We ran r2SCAN ΔSCF on the O atom (of those within 4 Å) whose 1s level changes most at an O vacancy (charge +2) in amorphous InGaZnO4 of low density (4.75 g/cm³) (remark: not checked against measurements; a learned potential made the glass; some sites aren't minima in HSE06; some sites include a lasting rearrangement of the glass) and found that its scatter (1σ) of the core-level O 1s binding-energy shift (over 31 sites) is 0.36 eV.
When the O atom (of those within 4 Å) whose 1s level changes most at interstitial H (charge -1) in In-Ga-O in the amorphous phase (In:Ga at. ratio 1:5) is calculated with HSE06 ΔSCF on r2SCAN geometries (remark: not checked against measurements; a learned potential made the glass; some sites include a lasting rearrangement of the glass; most sites probably have a lower form), the scatter (1σ) of the core-level O 1s binding-energy shift (over 8 sites) is 0.39 eV.